DFT results

With HSE06 on r²SCAN+rVV10 geometries, we obtain for monoclinic (P21/c) ZrO2 with Ba on 3.12% of the cation sites and compensating vacancies on 1.56% of the O sites (stress-free, one quasi-random Zr31BaO63 cell) (remark: not checked against measurements) a relative energy with respect to the ferroelectric Pca2_1 phase of -45.7 meV per formula unit.